## dissociation of adsorbed Ru(CH$_{2}$CHCH$_{2}$)$_{2}$ into adsorbed Ru(CH$_{2}$CHCH$_{2}$)(CH$_{2}$CHCH) and H on Ru(0001)
rev-vdW-DF2 results
rigid-slab imaginary frequency at the first-order saddle point, given as a positive number: 813 cm-1
net Bader charge on the adsorbate in the activated complex: -0.69 e
E$_{ZPE}$(TS) − E$_{ZPE}$(IS): -0.14 eV

## reaction Pt(CH3)2(Cp)* → Pt(CH3)2* + (Cp)* on Si-terminated PtSi(011) (axes b < a < c)
rev-vdW-DF2 results
remark: the barrier may be too low, as DFT didn't follow the whole path
rigid-slab imaginary frequency at the first-order saddle point, given as a positive number: 54 cm-1
net Bader charge on the adsorbate in the activated complex: -1.49 e
E$_{ZPE}$(TS) − E$_{ZPE}$(IS): -0.04 eV